DFT results

Crystal, Symmetry, System, Theory, Remark, Result
Ta5Nb3, P4/mmm, -, PET-OMAD-S (machine-learned potential), -, G_H 21.20 GPa; E_Hill 60.98 GPa; C11 192.6 GPa; C12 148.9 GPa; C13 149.0 GPa; C33 194.4 GPa
Cd2Sn2As2BiSb, C2, at 1 GPa, DFT-r2SCAN, -, maximum distance from Sn to its first-shell neighbors 2.866 Å; volumetric strain -2.131 %
Sr4PBiO, I4mm, -, DFT-r2SCAN, doubtful, orientationally averaged effective hole mass (harmonic average) 0.360 m0
CsKPdI2Cl2, P2/m, -, WC, doubtful: it includes the strain energy of another functional's geometry, mixing energy relative to CsKPdCl4 and CsKPdI4 in the Pmmm structure 4.380 meV per atom